First-principles data

compound  method  theoretical energy gap [eV]
zinkosite (O4SZn)  HSE06@PBE  5.8